First-principles data

When CsCl-type LuHg is calculated with r²SCAN, the electron phonon coupling lambda is 0.43, the three lowest branches share of lambda is 65 %, the superconducting temperature is 0.22 K, the superconducting temperature anisotropic is 0.23 K, the superconducting temperature by McMillan's formula is 0.25 K and the superconducting temperature by Allen and Dynes formula is 0.25 K.
When tetragonal Ba1 Cu1 Ge1 In2 (I4mm) is calculated with r²SCAN, the electron phonon coupling lambda is 0.34, the three lowest branches share of lambda is 25 %, the superconducting temperature is 0.00 K, the superconducting temperature anisotropic is 0.00 K, the Sommerfeld coefficient with phonon enhancement is 4.7 mJ/(K² mol of formula units) and the states of both spins at Fermi level is 0.30 per eV per atom.